DFT results

HfZrO4 (P21); WC; theoretical smallest direct gap: 3.663 eV
magnesium oxide (MgO) (No. 225); HSE06; theoretical smallest direct gap: 6.480 eV; vs expt.: band gap 7.6 eV
Bi2Sb4Se3Te6 (No. 12), nanosheet, 2L; LDA; theoretical smallest direct gap: 0.514 eV
ordered TlAl0.5In0.5Se2 (No. 121), (100) surface plane, d_slab = 12.0 Å; HSE06@PBE; theoretical smallest direct gap: 1.423 eV